Simulation summary

[hybrid DFT (HSE06)] A-lanthanum(III) oxide, Ni-for-La substitution, charge 0, spin 3/2, about C3v symmetry, nucleus: La with 7 O at 2.34 to 2.74 Å, 3.34 Å from the atom with the most spin, mean of 3 alike (remark: hardly checked against measurements for such a metal; the isotropic part lacks core polarization): ¹³⁹La A-tensor principal component (smallest in magnitude) = -0.99 MHz, principal ¹³⁹La hyperfine coupling of second-largest magnitude = -1.90 MHz, largest-magnitude principal value of the HFC tensor A(¹³⁹La) = -2.00 MHz